We ran a mean-field microkinetic model on RPBE//rev-vdW-DF2 (worse than guessing on published processes) on thermal ALD of Mo on Mo(321) from MoH2Cp2, then O3 (doses: 10 Pa for 2 s then 100 Pa for 10 s, with 5 s purges) (remark: this model missed its lab check; every site acts as a step edge in the model; the precursor already loosens a ligand as it lands; the model has no sink for the precursor's carbon, so any that stays limits growth; saturation is unsure, as dense layers rebuild the surface; etching; that may be false, as this functional puts deposition too far uphill; etching may be this functional's error) and found that its net Mo growth per cycle (400 °C) is -1.3 atoms/nm².